Simulation summary

With r2SCAN meta-GGA, we obtain for Tb2BiO2 in I4/mmm, No. 139 a states at the Fermi level of 0.12 per eV per atom. With r2SCAN meta-GGA, we obtain for Ba2Pt6AlSi in R-3m, No. 166 a states at the Fermi level of 0.58 per eV per atom. Calculations on BaY2Si3O10 in P21/m with r2SCAN meta-GGA yield a hole mass (along b) of 4.5 m_e, a hole mass (at 13° from c) of 6.4 m_e and a hole mass (at 13° from the normal to the bc plane) of 13 m_e. With r2SCAN meta-GGA, we obtain for CoNi2Cu in P4/mmm, No. 123 a permittivity at 633 nm (ε1) of -16 and a permittivity at 633 nm (ε2) of 19. With r²SCAN shifted to the HSE06 gap, we obtain for Bi3O4F in C2/c, No. 15 a refractive index at long wavelengths of 2.17, an electronic permittivity of 4.73, a refractive index at 589 nm of 2.26, a birefringence at long wavelengths of 0.075, a birefringence at 589 nm of 0.087 and a Abbe number of 19. Calculations on Eu2RhCuIn4 in Amm2, No. 38 with r2SCAN meta-GGA yield a mean Bader charge (Eu) of 1.25 e, a mean Bader charge (Rh) of -1.15 e, a mean Bader charge (Cu) of -0.68 e and a mean Bader charge (In) of -0.17 e. With r2SCAN meta-GGA, we obtain for Sc2Sn in P63/mmc, No. 194 an absorption of a small sphere in water (400 to 700 nm) of 15 μm²/μm³ and an absorption of a small sphere in water (700 to 1350 nm) of 5.5 μm²/μm³. Calculations on RbLiPbBr4 in P21/m with r²SCAN+rVV10 shifted to the HSE06 gap yield a refractive index at 589 nm (along b) of 1.96, a refractive index at 589 nm (nearly perpendicular to the bc plane) of 2.01 and a refractive index at 589 nm (at 9° from c) of 2.05.